First-principles data

According to r²SCAN, MgRuIrSn (F-43m) has a density of states within about 0.2 eV of the Fermi level of 0.309 states/eV per atom, a mean Fermi velocity of 8.147 10⁵ m/s, a Drude plasma energy (mean over directions) of 5.991 eV and a resistivity times mean free path, ρλ (mean over directions) of 11.98 10⁻¹⁶ Ω m². According to HSE06, LuPd (Cmcm) has a density of states within about 0.2 eV of the Fermi level of 0.481 states/eV per atom and a mean Fermi velocity of 6.266 10⁵ m/s. According to HSE06, CLa2Rh (Immm, #71) has a density of states within about 0.2 eV of the Fermi level of 0.639 states/eV per atom and a mean Fermi velocity of 3.675 10⁵ m/s. According to GGA-PBEsol, IrMnNiV (Pmmm, #47) (remark: doubtful) has a density of states within about 0.2 eV of the Fermi level of 0.773 states/eV per atom, a mean Fermi velocity of 3.338 10⁵ m/s, a spin polarisation near the Fermi level of 2.20 %, a shear modulus (Hill average) of 148.3 GPa, a Young's modulus (Hill average) of 369.4 GPa and a largest spin moment on one atom of 1.888 μB. At the r²SCAN level, RuIr2Si2 (P-3m1) shows a density of states within about 0.2 eV of the Fermi level of 0.509 states/eV per atom, a Drude plasma energy (mean over directions) of 6.277 eV, a Drude plasma energy (in the basal plane) of 6.772 eV, a Drude plasma energy (along c) of 5.148 eV, a resistivity times mean free path, ρλ (mean over directions) of 9.307 10⁻¹⁶ Ω m² and a resistivity times mean free path, ρλ (in the basal plane) of 8.265 10⁻¹⁶ Ω m². According to rev-vdW-DF2, In2NiPd (P4/mmm, #123) has a density of states within about 0.2 eV of the Fermi level of 0.414 states/eV per atom and a mean Fermi velocity of 7.744 10⁵ m/s. According to r2SCAN+SOC, AuCuPt2 (P4/mmm, #123) (fixed Ni2AuCu cell) has a density of states within about 0.2 eV of the Fermi level of 0.704 states/eV per atom. According to HSE06, PtRu4Ti (F-43m, #216) has a density of states within about 0.2 eV of the Fermi level of 0.798 states/eV per atom. According to WC, HfIn3Y2 (P4/mmm, #123) (fixed Sc2HfIn3 cell) has a density of states within about 0.2 eV of the Fermi level of 0.812 states/eV per atom. At the LDA level, FeIr2Rh (I-4m2) shows a density of states within about 0.2 eV of the Fermi level of 1.191 states/eV per atom, a mean Fermi velocity of 3.949 10⁵ m/s, a spin polarisation near the Fermi level of -7.61 % and a largest spin moment on one atom of 1.651 μB. According to rev-vdW-DF2, Ag4InSr (F-43m, #216) (fixed SrPt4In cell) has a density of states within about 0.2 eV of the Fermi level of 0.442 states/eV per atom. At the GGA-PBEsol level, cobalt carbodiimide (CoCN2) (P6_3/mmc, #194) ((0001)-plane biaxial strain: -1%) shows a density of states within about 0.2 eV of the Fermi level of 0.355 states/eV per atom, an energy relative to the unstrained cell of 1.250 meV/atom and a mean in-plane stress, positive in tension of -2.377 GPa.